harmonic transition-state theory on RPBE//rev-vdW-DF2 run on the reaction AlH* → Al* + H* on Al-terminated θ-CuAl2(001) finished: log10 of the forward rate constant in s⁻¹ (200 °C) = 9.4, log10 of the forward rate constant in s⁻¹ (300 °C) = 10.1, log10 of the forward rate constant in s⁻¹ (400 °C) = 10.6, log10 of the backward rate constant in s⁻¹ (300 °C, per site at unit coverages) = 9.5
rev-vdW-DF2 run on C2H2 adsorbed on Rh(111) precovered with 4.0 I per nm², 1.01 nm² cell finished: shortest bond from adsorbate C to surface Rh = 1.99 Å, C-H bond length within the adsorbate = 1.10 Å, C-C bond length within the adsorbate = 1.39 Å
ωB97M-V/SMD//B3LYP-D4 run on first transition state in the aqueous cleavage of the Si-N bond of Si(OPO(OH)2)(OH)2-NHSiH3 (a cluster model of nitride in phosphoric acid) by F⁻, 3 further explicit waters, etchant at 1 mol/L, associative path; at this point: Si-F forms and H transfer finished: Si-N Wiberg bond order (bond to the leaving group) = 0.79, intrinsic atomic orbital charge on the central Si = 1.87 e, intrinsic atomic orbital charge on the leaving N = -1.19 e, Si-F Wiberg bond order (forming bond) = 0.20
r2SCAN+rVV10 run on P2O5-SiO2 glass with an atomic ratio Si:P of 8:1 (model composition Si₃₂P₄O₇₄), reaction P-O + NH3 → P-NH2 + H-O of one molecule with one P-O bond, one bond selected for low ETS, r = 1.58 Å, CN(attacked P) = 4 O, CN(leaving O) = 2 P, θ(P–O–P) = 132° (remark: barely checked against measurements; the glass is a bond-switching model; probably about 0.2 eV too low, to judge by coupled cluster on molecules) finished: transition-state energy (relative to the free gas and the empty glass) = 1.25 eV
PBE0-D3(BJ)/SMD//B3LYP-D4 run on process H₂O₂ + GeH₂(SiH₃)₂ → GeH₂(OOH)(SiH₃) + SiH₄ in the aqueous phase, in pure water, 1 M undissociated molecules, continuum solvation only (remark: checked against only a few measurements) finished: Gibbs energy of reaction at 25 °C = 19.2 kJ/mol
r2SCAN run on Na-Ga co-doped wurtzite ZnO with 4.17% Na and 4.17% Ga on the cation sites, no applied stress, one SQS realization with cell contents Zn₄₄Na₂Ga₂O₄₈ (remark: not checked against measurements) finished: lattice constant a = 3.246 Å, lattice constant c = 5.221 Å
LDA run on wurtzite GaN with Zn on 8.33% of the cation sites and Si on 8.33% of the cation sites, (0001) film at -2% biaxial strain, one quasi-random Ga40Zn4Si4N48 cell (remark: not checked against measurements) finished: longitudinal sound speed along c at open circuit = 8.47 km/s
r2SCAN run on polar orthorhombic (Pca21) HfO2 with Si on 6.25% of the cation sites, (001) film at -2% biaxial strain, one quasi-random Hf30Si2O64 cell (remark: not checked against measurements) finished: mean static permittivity (at fixed strain) = 22.8, static permittivity normal to the film (at fixed strain) = 26.6, mean optical permittivity = 4.65, static permittivity along the long axis a (at fixed strain) = 18.4, static permittivity along b (at fixed strain) = 23.5, static permittivity along the polar axis c (at fixed strain) = 26.6
r2SCAN run on non-crystalline In-Ga oxide of metal composition In:Ga = 1:1, In atom (bonded to 6 O; 2.70 Å from the defect) at interstitial H (charge +1; as a hydroxyl; nearest metals Ga at 2.4 Å, In at 2.7 Å, Ga at 3.0 Å, Ga at 3.0 Å and In at 3.1 Å) (remark: not checked against measurements; a learned potential made the glass; without the cell's charged background, about 0.2 eV higher per unit of positive charge; with the core hole its sign may differ) finished: initial-state In 1s binding-energy shift (relative to its element's mean in the defect-free film) = -0.46 eV, initial-state In 1s binding-energy shift (relative to the same atom without the defect) = -0.15 eV
r2SCAN+rVV10 run on W(110) (clean surface), N atom (in C6H18HfN3; bonded to 2 C and Hf) of the adsorbed product of the step Hf(NMe2)4 → Hf(NMe2)3* + NMe2*, 0.88 nm⁻² coverage (remark: the product may have lower forms) finished: bond length N-C = 1.45 Å, bond length N-Hf = 2.05 Å, height above the adsorbate-free surface's top heavy atom = 4.1 Å
transition-state theory on optB88-vdW//r2SCAN+rVV10 run on β-Si₃N₄(0001) slab carrying 6.0 OH and 6.0 NH surface groups per nm², reaction aniline → NHPh* + H* (by N-H scission, opening one of the surface's Si-N bonds), surface cell area 1.50 nm², p = 10 Pa (remark: r2SCAN+rVV10 missed its lab check on sticking probabilities; the product can fall back, so it assumes a further step that takes 1 s; the slab has a lower form; with estimated vibrations) finished: log10 of the net rate per site in s⁻¹, ignoring competing reactions (150 °C) = -26.6, log10 of the net rate per site in s⁻¹, ignoring competing reactions (250 °C) = -24.2, log10 of the net rate per site in s⁻¹, ignoring competing reactions (350 °C) = -22.6, log10 of the net rate per site in s⁻¹, ignoring competing reactions (450 °C) = -21.5
r2SCAN+rVV10 with HSE06 band edges run on rhombohedral MoS₂, Sn-for-S substitution, Wyckoff 3a site with 3 Mo neighbours, mean distance 2.40 Å, chemical potentials set to the elemental phases (remark: not converged with the cell's size; not checked against measurements) finished: formation energy with Fermi level in mid gap = 3.05 eV, most stable charge with Fermi level in mid gap = -1 e
r2SCAN run on Fd-3m Ge_(1−x)In_x with x = 0.463% (2.0×10²⁰ substitutional In atoms per cm³), periodic array of neutral dopants, at the undoped r2SCAN lattice, conduction band edge taken at L (remark: the same calculation in HSE06 missed its lab check) finished: change from spin-orbit coupling in the optical effective mass (undoped host with as many holes in rigid bands) = 19 %
r2SCAN+rVV10 run on strained Si(001)-2x1:Cl (−1.5% in-plane, negative for compression), reaction SiCl2(g) + Cl* → SiCl3* (insertion in a surface bond) at a surface Si atom, 2.29 nm² surface cell finished: length of the new Si-Si bond in the product = 2.36 Å, length of the new Si-Cl bond in the product = 2.04 Å
LAK run on Y₃GaC in No. 221, relaxed using the r2SCAN functional (remark: its Fermi surface is small, so slight doping could change this greatly) finished: ballistic conductance per area (across the (001) plane) = 0.0331 ×10¹⁵ S/m², ballistic conductance per area (across the (110) plane) = 0.0303 ×10¹⁵ S/m², ballistic conductance per area (across the (111) plane) = 0.0307 ×10¹⁵ S/m²
HSE06 on r2SCAN+rVV10 geometries run on rock salt AlN with Zn on 6.25% of the cation sites and Mo on 2.08% of the cation sites, stress-free, one quasi-random Al44Zn3MoN48 cell (remark: not checked against measurements) finished: highest filled level relative to the wurtzite phase's (aligned at the anions) = 0.46 eV, lowest empty level relative to the wurtzite phase's (aligned at the anions) = 0.00 eV